Relaxed structures from a DFT study of CHC adsorbed on Ni/Si-terminated NiSi(111) precovered with 13.0 O per nm²

They can include metastable forms and reference structures, such as a clean host or a free molecule. Learned potentials proposed many of the starting structures, and made any amorphous part.

A slab (C2HNi42O15Si48), relaxed in rev-vdW-DF2 with the first 51 atoms held:
108
Lattice="12.2077 0 0 -3.6401 9.4845 0 0 0 22.5" pbc="T T F"
Si 10.925 0.632 6
Si 5.643 3.794 6
Si 0.36 6.955 6
Ni 10.224 2.833 6.214
Ni 4.942 5.995 6.214
Ni -0.341 9.156 6.214
Si 5.426 0.475 6.349
Si 0.144 3.637 6.349
Si 7.069 6.798 6.349
Si 1.746 1.488 6.425
Si 8.671 4.65 6.425
Si 3.389 7.811 6.425
Ni 3.874 2.291 6.56
Ni -1.409 5.453 6.56
Ni 5.516 8.614 6.56
Si 8.455 1.331 6.774
Si 3.172 4.492 6.774
Si -2.11 7.654 6.774
Ni 6.365 2.25 7.511
Ni 1.083 5.412 7.511
Ni 8.008 8.573 7.511
Ni -0.119 1.743 7.78
Ni 6.806 4.905 7.78
Ni 1.523 8.066 7.78
Si 9.998 2.662 8.517
Si 4.716 5.824 8.517
Si -0.567 8.985 8.517
Ni 2.372 1.702 8.731
Ni 9.297 4.863 8.731
Ni 4.015 8.025 8.731
Si 6.102 0.357 8.942
Si 4.499 2.505 8.866
Si 0.82 3.518 8.942
Si -0.783 5.667 8.866
Si 7.745 6.68 8.942
Si 6.142 8.828 8.866
Ni 8.229 1.16 9.077
Ni 2.947 4.321 9.077
Ni -2.336 7.483 9.077
Si 0.603 0.2 9.291
Si 7.528 3.361 9.291
Si 2.246 6.522 9.291
Ni 10.721 1.119 10.028
Ni 5.438 4.28 10.028
Ni 0.156 7.441 10.028
Ni 4.236 0.612 10.297
Ni -1.046 3.773 10.297
Ni 5.879 6.934 10.297
Si 2.147 1.531 11.033
Si 9.072 4.692 11.033
Si 3.789 7.854 11.033
Ni 1.447 3.703 11.185
Ni 8.36 6.867 11.232
Si 6.976 8.638 11.274
Ni 6.686 0.58 11.409
Si 5.175 2.416 11.444
Si -0.022 5.471 11.366
Si 8.812 1.375 11.472
Ni 7.352 3.166 11.534
Si 3.542 4.492 11.478
Si -1.749 7.624 11.534
Ni -3.161 9.472 11.545
Ni 2.073 6.363 11.555
Si 6.634 5.381 11.823
Si 1.318 8.606 11.802
Si -0.18 2.215 11.928
Ni 9.883 3.092 12.373
Ni -0.733 9.423 12.4
Ni -1.844 5.606 12.632
Ni 4.355 6.173 12.645
Ni 4.961 8.882 12.602
Ni 10.64 0.714 12.812
Ni 3.238 2.663 12.824
Ni 0.125 7.07 12.967
Ni 6.473 7.208 13.084
Ni 4.964 1.015 13.209
Ni 5.572 3.933 13.198
Ni -0.021 3.997 13.272
Si 2.169 6.819 13.833
Si 6.868 0.144 13.91
Si 8.728 3.768 14.201
O 9.076 5.467 14.166
O 7.127 3.569 14.291
Si 11.983 0.119 14.443
Si 8.079 6.727 14.47
Si 2.757 0.251 14.587
O 2.733 8.181 14.593
Si 3.755 4.703 14.651
O 8.979 8.092 14.741
O 1.153 1.049 14.943
C 3.74 1.789 14.873
Si 1.16 2.882 14.854
C 3.023 3.015 14.904
O 2.332 5.56 14.883
Si 5.657 9.327 14.908
O 7.943 0.814 15.019
Si -0.535 6.996 14.989
H 4.82 1.801 15.154
Si -0.943 4.151 15.348
Si 5.758 6.586 15.288
O 10.741 0.418 15.528
O 9.755 3.475 15.5
O -0.709 8.485 15.696
O 4.794 5.353 15.77
O 7.285 6.295 15.858
O 5.274 8.035 15.874
O -0.914 5.738 15.956
O 0.213 3.27 16.181

A slab (C2HNi42O15Si48), relaxed in rev-vdW-DF2 with the first 51 atoms held:
108
Lattice="12.2077 0 0 -3.6401 9.4845 0 0 0 22.5" pbc="T T F"
Si 10.925 0.632 6
Si 5.643 3.794 6
Si 0.36 6.955 6
Ni 10.224 2.833 6.214
Ni 4.942 5.995 6.214
Ni -0.341 9.156 6.214
Si 5.426 0.475 6.349
Si 0.144 3.637 6.349
Si 7.069 6.798 6.349
Si 1.746 1.488 6.425
Si 8.671 4.65 6.425
Si 3.389 7.811 6.425
Ni 3.874 2.291 6.56
Ni -1.409 5.453 6.56
Ni 5.516 8.614 6.56
Si 8.455 1.331 6.774
Si 3.172 4.492 6.774
Si -2.11 7.654 6.774
Ni 6.365 2.25 7.511
Ni 1.083 5.412 7.511
Ni 8.008 8.573 7.511
Ni -0.119 1.743 7.78
Ni 6.806 4.905 7.78
Ni 1.523 8.066 7.78
Si 9.998 2.662 8.517
Si 4.716 5.824 8.517
Si -0.567 8.985 8.517
Ni 2.372 1.702 8.731
Ni 9.297 4.863 8.731
Ni 4.015 8.025 8.731
Si 6.102 0.357 8.942
Si 4.499 2.505 8.866
Si 0.82 3.518 8.942
Si -0.783 5.667 8.866
Si 7.745 6.68 8.942
Si 6.142 8.828 8.866
Ni 8.229 1.16 9.077
Ni 2.947 4.321 9.077
Ni -2.336 7.483 9.077
Si 0.603 0.2 9.291
Si 7.528 3.361 9.291
Si 2.246 6.522 9.291
Ni 10.721 1.119 10.028
Ni 5.438 4.28 10.028
Ni 0.156 7.441 10.028
Ni 4.236 0.612 10.297
Ni -1.046 3.773 10.297
Ni 5.879 6.934 10.297
Si 2.147 1.531 11.033
Si 9.072 4.692 11.033
Si 3.789 7.854 11.033
Ni 1.464 3.707 11.175
Ni 8.348 6.862 11.234
Si -0.014 5.478 11.347
Si 6.981 8.64 11.261
Ni 6.7 0.584 11.39
Si 5.192 2.432 11.434
Si 8.817 1.373 11.46
Ni 7.362 3.182 11.541
Si 3.554 4.494 11.489
Si -1.758 7.639 11.481
Ni 2.076 6.368 11.578
Ni -3.157 9.471 11.67
Si 1.326 8.613 11.802
Si -0.18 2.224 11.882
Si 6.61 5.415 11.874
Ni 9.88 3.076 12.348
Ni -0.723 9.434 12.421
Ni 4.98 8.861 12.537
Ni -1.847 5.617 12.622
Ni 4.39 6.173 12.636
Ni 10.639 0.724 12.786
Ni 3.265 2.642 12.812
Ni 0.085 7.094 12.932
Ni 4.999 1.008 13.191
Ni 5.601 3.928 13.223
Ni -0.049 4.006 13.2
Ni 6.513 7.286 13.215
Si 6.926 0.174 13.913
Si 2.11 6.887 13.858
O 8.991 5.318 14.062
Si 8.689 3.622 14.187
Si -3.534 9.437 14.166
O 7.093 3.415 14.341
Si 8.116 6.621 14.495
Si 2.963 0.392 14.61
Si 3.74 4.839 14.638
O 2.794 8.208 14.588
O -2.881 7.83 14.74
Si 1.167 2.915 14.772
Si -1.035 7.173 14.831
Si 5.83 9.15 14.819
O 8.162 0.725 14.916
O 1.275 1.055 14.871
C 3.033 3.131 14.856
O 2.304 5.657 14.927
C 3.839 1.967 14.952
O 11.012 0.225 15.225
H 4.895 2.071 15.259
Si -0.991 4.226 15.258
Si 5.856 6.583 15.406
O 9.769 3.419 15.458
O -0.604 8.576 15.644
O 4.813 5.389 15.789
O -1.109 5.83 15.795
O 7.391 6.223 15.932
O 5.432 8.047 16.002
O 0.218 3.384 16.073

A slab (C2HNi42O15Si48), relaxed in rev-vdW-DF2 with the first 51 atoms held:
108
Lattice="12.2077 0 0 -3.6401 9.4845 0 0 0 22.5" pbc="T T F"
Si 10.925 0.632 6
Si 5.643 3.794 6
Si 0.36 6.955 6
Ni 10.224 2.833 6.214
Ni 4.942 5.995 6.214
Ni -0.341 9.156 6.214
Si 5.426 0.475 6.349
Si 0.144 3.637 6.349
Si 7.069 6.798 6.349
Si 1.746 1.488 6.425
Si 8.671 4.65 6.425
Si 3.389 7.811 6.425
Ni 3.874 2.291 6.56
Ni -1.409 5.453 6.56
Ni 5.516 8.614 6.56
Si 8.455 1.331 6.774
Si 3.172 4.492 6.774
Si -2.11 7.654 6.774
Ni 6.365 2.25 7.511
Ni 1.083 5.412 7.511
Ni 8.008 8.573 7.511
Ni -0.119 1.743 7.78
Ni 6.806 4.905 7.78
Ni 1.523 8.066 7.78
Si 9.998 2.662 8.517
Si 4.716 5.824 8.517
Si -0.567 8.985 8.517
Ni 2.372 1.702 8.731
Ni 9.297 4.863 8.731
Ni 4.015 8.025 8.731
Si 6.102 0.357 8.942
Si 4.499 2.505 8.866
Si 0.82 3.518 8.942
Si -0.783 5.667 8.866
Si 7.745 6.68 8.942
Si 6.142 8.828 8.866
Ni 8.229 1.16 9.077
Ni 2.947 4.321 9.077
Ni -2.336 7.483 9.077
Si 0.603 0.2 9.291
Si 7.528 3.361 9.291
Si 2.246 6.522 9.291
Ni 10.721 1.119 10.028
Ni 5.438 4.28 10.028
Ni 0.156 7.441 10.028
Ni 4.236 0.612 10.297
Ni -1.046 3.773 10.297
Ni 5.879 6.934 10.297
Si 2.147 1.531 11.033
Si 9.072 4.692 11.033
Si 3.789 7.854 11.033
Ni 1.447 3.703 11.185
Ni 8.36 6.867 11.232
Si 6.975 8.638 11.274
Ni 6.687 0.58 11.407
Si 5.175 2.417 11.445
Si -0.022 5.471 11.366
Si 8.812 1.375 11.472
Ni 7.352 3.167 11.533
Si 3.542 4.491 11.479
Si -1.749 7.624 11.534
Ni -3.162 9.473 11.545
Ni 2.073 6.362 11.555
Si 6.633 5.381 11.824
Si 1.318 8.604 11.8
Si -0.18 2.215 11.928
Ni 9.883 3.092 12.373
Ni -0.734 9.423 12.4
Ni -1.845 5.607 12.633
Ni 4.355 6.172 12.647
Ni 4.96 8.882 12.602
Ni 10.64 0.713 12.813
Ni 3.239 2.662 12.825
Ni 0.125 7.07 12.966
Ni 6.472 7.209 13.085
Ni 4.963 1.012 13.204
Ni 5.572 3.932 13.2
Ni -0.023 3.998 13.272
Si 2.168 6.821 13.834
Si 6.868 0.145 13.911
Si 8.728 3.767 14.202
O 9.075 5.466 14.166
O 7.128 3.566 14.292
Si 11.985 0.118 14.442
Si 8.079 6.727 14.472
Si 2.76 0.254 14.588
O 2.732 8.183 14.594
Si 3.752 4.706 14.651
O 8.979 8.091 14.743
O 1.154 1.05 14.941
C 3.742 1.792 14.879
Si 1.16 2.883 14.852
C 3.022 3.017 14.903
O 2.329 5.563 14.885
Si 5.658 9.328 14.908
O 7.943 0.814 15.019
Si -0.54 6.997 14.987
H 4.819 1.805 15.167
Si -0.943 4.152 15.348
Si 5.757 6.588 15.289
O 10.743 0.419 15.527
O 9.756 3.475 15.5
O -0.709 8.486 15.696
O 4.793 5.354 15.77
O 7.283 6.295 15.859
O 5.275 8.037 15.876
O -0.915 5.74 15.956
O 0.215 3.272 16.18

A slab (C2HNi42O15Si48), relaxed in rev-vdW-DF2 with the first 51 atoms held:
108
Lattice="12.2077 0 0 -3.6401 9.4845 0 0 0 22.5" pbc="T T F"
Si 10.925 0.632 6
Si 5.643 3.794 6
Si 0.36 6.955 6
Ni 10.224 2.833 6.214
Ni 4.942 5.995 6.214
Ni -0.341 9.156 6.214
Si 5.426 0.475 6.349
Si 0.144 3.637 6.349
Si 7.069 6.798 6.349
Si 1.746 1.488 6.425
Si 8.671 4.65 6.425
Si 3.389 7.811 6.425
Ni 3.874 2.291 6.56
Ni -1.409 5.453 6.56
Ni 5.516 8.614 6.56
Si 8.455 1.331 6.774
Si 3.172 4.492 6.774
Si -2.11 7.654 6.774
Ni 6.365 2.25 7.511
Ni 1.083 5.412 7.511
Ni 8.008 8.573 7.511
Ni -0.119 1.743 7.78
Ni 6.806 4.905 7.78
Ni 1.523 8.066 7.78
Si 9.998 2.662 8.517
Si 4.716 5.824 8.517
Si -0.567 8.985 8.517
Ni 2.372 1.702 8.731
Ni 9.297 4.863 8.731
Ni 4.015 8.025 8.731
Si 6.102 0.357 8.942
Si 4.499 2.505 8.866
Si 0.82 3.518 8.942
Si -0.783 5.667 8.866
Si 7.745 6.68 8.942
Si 6.142 8.828 8.866
Ni 8.229 1.16 9.077
Ni 2.947 4.321 9.077
Ni -2.336 7.483 9.077
Si 0.603 0.2 9.291
Si 7.528 3.361 9.291
Si 2.246 6.522 9.291
Ni 10.721 1.119 10.028
Ni 5.438 4.28 10.028
Ni 0.156 7.441 10.028
Ni 4.236 0.612 10.297
Ni -1.046 3.773 10.297
Ni 5.879 6.934 10.297
Si 2.147 1.531 11.033
Si 9.072 4.692 11.033
Si 3.789 7.854 11.033
Ni 1.458 3.717 11.117
Si -0.003 5.483 11.33
Ni 8.345 6.862 11.252
Si 6.95 8.641 11.292
Ni 6.652 0.589 11.426
Si 3.546 4.531 11.404
Si 8.793 1.362 11.481
Si 5.148 2.44 11.48
Ni 7.346 3.178 11.539
Si -1.746 7.633 11.498
Ni 2.086 6.368 11.567
Ni -3.159 9.455 11.692
Si -0.17 2.207 11.863
Si 6.601 5.4 11.89
Si 1.314 8.658 11.854
Ni 9.901 3.064 12.32
Ni -0.713 9.445 12.458
Ni -1.799 5.587 12.631
Ni 4.416 6.154 12.608
Ni 4.949 8.871 12.561
Ni 10.633 0.732 12.807
Ni 3.174 2.763 12.751
Ni 0.128 7.091 12.925
Ni 0.076 3.976 13.168
Ni 6.522 7.281 13.243
Ni 5.64 3.893 13.299
Ni 4.933 1.169 13.403
Si 2.201 6.811 13.826
Si 6.82 0.215 14.06
O 9.037 5.288 14.074
Si -3.444 9.397 14.131
Si 8.759 3.592 14.183
O 7.169 3.373 14.356
Si 8.148 6.588 14.493
O 2.868 8.13 14.573
Si 3.093 0.328 14.703
Si 1.33 2.831 14.72
Si 3.836 4.746 14.67
O -2.831 7.782 14.74
Si -1.005 7.099 14.819
Si 5.885 9.092 14.825
O 8.206 0.655 14.908
O 1.364 0.991 14.872
C 3.224 2.998 14.85
O 2.373 5.547 14.871
O 11.075 0.205 15.163
C 3.993 1.829 15.226
Si -0.881 4.153 15.212
O 9.874 3.355 15.418
Si 5.902 6.568 15.448
O -0.537 8.461 15.668
O 4.85 5.383 15.831
O -1.024 5.746 15.769
H 4.832 1.919 15.924
O 7.441 6.185 15.939
O 0.354 3.321 16.002
O 5.511 8.036 16.06

A slab (Ni42O15Si48), relaxed in rev-vdW-DF2 with the first 51 atoms held:
105
Lattice="12.2077 0 0 -3.6401 9.4845 0 0 0 22.5" pbc="T T F"
Si 10.925 0.632 6
Si 5.643 3.794 6
Si 0.36 6.955 6
Ni 10.224 2.833 6.214
Ni 4.942 5.995 6.214
Ni -0.341 9.156 6.214
Si 5.426 0.475 6.349
Si 0.144 3.637 6.349
Si 7.069 6.798 6.349
Si 1.746 1.488 6.425
Si 8.671 4.65 6.425
Si 3.389 7.811 6.425
Ni 3.874 2.291 6.56
Ni -1.409 5.453 6.56
Ni 5.516 8.614 6.56
Si 8.455 1.331 6.774
Si 3.172 4.492 6.774
Si -2.11 7.654 6.774
Ni 6.365 2.25 7.511
Ni 1.083 5.412 7.511
Ni 8.008 8.573 7.511
Ni -0.119 1.743 7.78
Ni 6.806 4.905 7.78
Ni 1.523 8.066 7.78
Si 9.998 2.662 8.517
Si 4.716 5.824 8.517
Si -0.567 8.985 8.517
Ni 2.372 1.702 8.731
Ni 9.297 4.863 8.731
Ni 4.015 8.025 8.731
Si 6.102 0.357 8.942
Si 4.499 2.505 8.866
Si 0.82 3.518 8.942
Si -0.783 5.667 8.866
Si 7.745 6.68 8.942
Si 6.142 8.828 8.866
Ni 8.229 1.16 9.077
Ni 2.947 4.321 9.077
Ni -2.336 7.483 9.077
Si 0.603 0.2 9.291
Si 7.528 3.361 9.291
Si 2.246 6.522 9.291
Ni 10.721 1.119 10.028
Ni 5.438 4.28 10.028
Ni 0.156 7.441 10.028
Ni 4.236 0.612 10.297
Ni -1.046 3.773 10.297
Ni 5.879 6.934 10.297
Si 2.147 1.531 11.033
Si 9.072 4.692 11.033
Si 3.789 7.854 11.033
Ni 1.48 3.683 11.174
Ni 8.324 6.837 11.247
Ni 6.69 0.574 11.33
Si -0.014 5.494 11.3
Si 6.953 8.635 11.287
Si 8.805 1.374 11.504
Ni 7.346 3.175 11.524
Si 3.556 4.439 11.478
Ni 2.089 6.339 11.547
Si -1.775 7.602 11.512
Si 5.166 2.474 11.564
Ni -3.173 9.457 11.552
Si 1.361 8.577 11.78
Si -0.198 2.182 11.889
Si 6.529 5.271 11.994
Ni -0.724 9.379 12.31
Ni 9.915 3.082 12.375
Ni 4.427 6.207 12.498
Ni -1.853 5.623 12.586
Ni 4.952 8.876 12.609
Ni 10.656 0.683 12.858
Ni 0.164 7.025 12.951
Ni -0.075 4.049 13.121
Ni 4.926 0.908 13.212
Ni 6.542 7.216 13.153
Ni 3.324 2.759 13.265
Ni 5.981 3.185 13.63
Si 2.195 6.759 13.844
Si 6.796 0.138 14.054
Si 3.917 4.702 14.228
O 9.24 5.487 14.229
Si 2.932 0.541 14.409
Si 9.072 3.774 14.361
Si 12.084 0.086 14.457
Si 1.37 2.934 14.478
Si 8.198 6.714 14.52
O 7.527 3.437 14.615
O 2.809 8.085 14.616
O 2.513 5.462 14.813
O -3.091 8.076 14.785
O 1.239 1.104 14.863
Si 5.723 9.138 14.93
Si -0.402 7.265 14.98
O 8.03 0.646 15.06
Si -0.582 4.373 15.31
Si 5.895 6.458 15.274
O 10.799 0.291 15.527
O 4.976 5.12 15.465
O 10.18 3.615 15.61
O -0.548 8.796 15.59
O 0.702 3.491 15.928
O -0.616 5.958 15.949
O 7.409 6.232 15.901
O 5.32 7.853 15.912
